Calculated properties

MACE-MPA-0 (machine-learned potential) predicts that Mo3 Nb2 Ti1 [Cmm2] has an enthalpy of formation of -0.03 eV per atom.
DFT (LDA) gives CoRu3 [C2/m] (remark: doubtful: it includes the strain energy of another functional's geometry) an enthalpy of formation of 0.16 eV per atom.
DFT (PBEsol) gives Ca1 S3 Sr1 Zn1 [C2/c] an enthalpy of formation of -1.56 eV per atom.
AM05 predicts that Mg4Sn3GeP8 [P1] (remark: doubtful: it includes the strain energy of another functional's geometry) has an enthalpy of formation of -0.27 eV per atom.
DFT (PBEsol) predicts that Al1 Mo1 Ti2 [P42/mmc] has an enthalpy of formation of -0.22 eV per atom.
SevenNet-l3i5 (machine-learned potential) gives Cs1 O8 P2 Rb2 Sc1 [P-3m1] an enthalpy of formation of -2.54 eV per atom.
SG4 gives MoP2 (molybdenum diphosphide) [C2/m] an enthalpy of formation of -0.65 eV per atom.
revTPSS gives ordered In0.5Al0.5Te [Cm] (remark: doubtful: it includes the strain energy of another functional's geometry) an enthalpy of formation of -0.33 eV per atom.
WC gives La3 S3 Se2 Te1 Tl3 [Cm] (remark: doubtful: it includes the strain energy of another functional's geometry) an enthalpy of formation of -1.44 eV per atom.
DFT (r2SCAN) gives As1 Li1 Sr1 [P-6m2] an enthalpy of formation of -1.13 eV per atom.
DFT (r2SCAN) predicts that Zn2AgGa [P4/mmm] has an enthalpy of formation of 0.05 eV per atom.
DFT (PBEsol) predicts that Hf1 In1 Ti1 Zn1 [P4mm] has an enthalpy of formation of -0.20 eV per atom.